{"formula": "Mg2CdZnS4", "sg": "P-42m", "xc": "PET-OMat-S+D3(BJ) (machine-learned potential)", "polycrystalline transverse sound velocity [km s⁻¹]": 2.475, "Debye temperature from elastic constants [K]": 294.8}